Computed values

The C–C complex (C_N–C_N) in aluminum nitride (AlN) (charge -1, spin 1/2, about Cs symmetry, nucleus: Al with 2 N at 1.89 Å and 2 C at 1.94 to 1.97 Å, 1.97 Å from the atom with the most spin) was studied in PBEsol on HSE06 geometries (remark: the isotropic part lacks core polarization), where its isotropic ²⁷Al hyperfine coupling a equals -29.7 MHz and its axial ²⁷Al hyperfine coupling b (A∥ = a + 2b) equals 12.1 MHz.